First-principles data

## (101) surface of α-cristobalite SiO₂ with 4.9 Q³ silanols/nm², band of the bend of OH bonded to Si (mixed with the Si-O stretch of OH bonded to Si; one mode per cell) at the reacting site after the step O-MoCl4* + N2H4 → O-MoCl3(NHNH2)* + HCl (earlier: MoCl5 binds at O-H and loses Cl as HCl), 1.6 nm² cell
GGA-PBEsol results
remark: such values missed their lab check in r2SCAN+rVV10; the product may have lower forms
wave number (harmonic): 895 cm⁻¹